crystal, symmetry, method, remark, highest-frequency Γ mode without LO–TO splitting [cm⁻¹]
Al4AsSb3, P-4m2, DFT (PBEsol), without LO-TO splitting, 345
Y3AuNiCuAl3, P-6, PET-OMat-S (machine-learned potential), without LO-TO splitting, 261